DFT results

[DFT (r2SCAN)] orthorhombic Sc3MgO (space group No. 47): absolute value of eQV_zz/h at the oxygen nucleus = 1.51 MHz, max. NQR freq. (O) = 0.445 MHz
[r2SCAN+rVV10] monoclinic YAlSe3 (space group No. 6): Y 4d electron count per atom (filled states) = 1.8, Al 3p electron count per atom (filled states) = 1.7, Se 4p electron count per atom (filled states) = 4.6, VBM-referenced center of mass of the occupied Se 4p partial DOS = -1.99 eV
[hybrid DFT (HSE06)] triclinic C6H8FeN4O3 (space group No. 2): calculated bandgap energy = 3.17 eV
[DFT (r2SCAN)] monoclinic CaMg11Pd (space group No. 12): Ca 3d contribution to N(E_F) in states per eV per Ca atom = 1.21, Pd 4d contribution to N(E_F) in states per eV per Pd atom = 0.16